DFT results

[GGA-PBEsol] Cu3Ag3Sn2 (space group #6): average Cu-site bond length (12 nearest neighbors) = 2.822 angstrom
[PBE+D3(BJ)] MoSeTe (space group #160), under +1.5% shear between [1-100] and [0001]: calculated direct gap Eg,dir = 1.365 eV